First-principles data

Q: What does DFT (r2SCAN) give for the Cu/CdS(101̄0) metal-semiconductor junction?
A: The interfacial energy per unit area (γ_int) is 1.00 J m⁻².

Q: What does r2SCAN with hybrid band edges give for the 4H-SiC–a-Zn₀.₉Zr₀.₁O₁.₁ interface (remark: a learned potential made the glass; this method failed a lab check: barrier for electrons)?
A: The conduction-band edge of Zn₀.₉Zr₀.₁O₁.₁ above that of 4H-SiC is -1.522 eV.

Task: estimate the r2SCAN+rVV10 result for a monoclinic NbSb₂(201̄)/monoclinic Ta₂O₅(100) stack.
Answer: minimum interfacial distance 2.18 Å and interface dipole barrier -0.29 eV

Q: What does r2SCAN+rVV10 with HSE06 band edges give for Cmce Ga(001) on P-6m2 GaSe(0001) (remark: this method failed a lab check: a barrier's change between two metals on one substrate)?
A: The n-type Schottky barrier is 0.51 eV and the p-type Schottky barrier is 1.27 eV.

Q: What does DFT (r2SCAN) give for a crystalline HfNbN₂/a-ZrO₂ gate stack, interfacial oxygen 4.5 nm⁻² (remark: a learned potential made the glass)?
A: The vacuum work function of the electrode cleaved from the insulator is 6.157 eV.

Q: What does r2SCAN+rVV10 give for a tetragonal Ba₃TiS₅(001)/tetragonal BiOF(001) stack?
A: The work of interfacial separation is 0.66 J m⁻², the minimum interfacial distance is 2.52 Å and the interface dipole barrier is -0.21 eV.

Q: What does r2SCAN+rVV10 give for a tetragonal Ta₂B(101)/trigonal BaMg₂Sb₂(101̄1) stack?
A: The minimum interfacial distance is 2.32 Å and the interface dipole barrier is 0.78 eV.

Q: What does r2SCAN+rVV10 give for W(110) on TiB(210) (FeB structure)?
A: The work of separation (WoS) is 5.26 J m⁻², the W_ad (capped at 2γ_metal) is 5.26 J m⁻², the wetting angle θ is 70 ° and the interfacial distance is 1.72 Å.

Task: estimate the r2SCAN+rVV10 with HSE06 band edges result for trigonal Tm₂O₂S(011̄1) grown on orthorhombic Si₂N₂O(110) (remark: 4f levels left out).
Answer: valence-band edge of Tm₂O₂S above that of Si₂N₂O -0.08 eV and conduction-band edge of Tm₂O₂S above that of Si₂N₂O -2.60 eV

Task: estimate the r2SCAN+rVV10 result for a vertical MoSSe/MoₓW₁₋ₓTe₂ (x = 0.75) heterostructure of monolayers.
Answer: interlayer binding energy per unit area 17.43 meV/Å², interlayer distance 3.731 Å and interfacial dipole step ΔV 0.048 eV

Q: What does r2SCAN+rVV10 give for an orthorhombic Ni₃B(011)/ferroelectric orthorhombic ZrO₂(100) stack (remark: this method failed a lab check: work of separation)?
A: The work of interfacial separation is 1.59 J m⁻².

Task: estimate the r2SCAN+rVV10 result for Co(0001) on Ti-ended PbTiO3(100) (tetragonal perovskite structure) (remark: this method failed a lab check: a work of adhesion's change between two substrates).
Answer: work of separation (WoS) 1.70 J m⁻², W_ad (capped at 2γ_metal) 1.70 J m⁻² and wetting angle θ 110 °